Computed values

When thermal ALD of Ni2Al3 on Al-terminated Ni2Al3(10-11) from Ni(tmeda)Cl2, then AlI3, then H2 (doses: 10 Pa for 2 s then 100 Pa for 10 s then 100 Pa for 10 s, with 5 s purges, tmeda: tetramethylethylenediamine) is calculated with a mean-field microkinetic model on rev-vdW-DF2 (worse than guessing on published processes) (remark: this model missed its lab check; the precursor already loosens a ligand as it lands; the model has no sink for the precursor's carbon, so any that stays limits growth; no growth of Ni2Al3; that may be false, as this functional puts deposition too far uphill; not yet steady), the net GPC (Al, 200 °C) is -0.0082 atoms/nm², the net GPC (Ni, 200 °C) is 0.00 atoms/nm², the net GPC (Al, 300 °C) is -0.0058 atoms/nm² and the net GPC (Ni, 300 °C) is 0.00 atoms/nm².

We ran transition-state theory on r2SCAN+rVV10 on the reaction Nb-O + NH3 → Nb-NH2 + H-O of one molecule with one Nb-O bond in non-crystalline Nb2O5 (bond selected as typical, Nb–O distance 2.01 Å, first shell of 5 O for the attacked Nb and 3 Nb for the leaving O, Nb–O–Nb angles involving the bond 105°, 124°) (remark: not checked against measurements; a learned potential made the glass; other bonds change too; includes the molecule's move from another atom, where it may react more easily; rough, as the saddle's unstable mode wasn't resolved; no tunnelling or back reaction) and found that its log₁₀ A (pre-exponential factor A in s⁻¹, with zero-point correction, 25 °C) is 13.2, its log₁₀ A (pre-exponential factor A in s⁻¹, with zero-point correction, 400 °C) is 12.9 and its log₁₀ A (pre-exponential factor A in s⁻¹, with zero-point correction, 900 °C) is 12.8.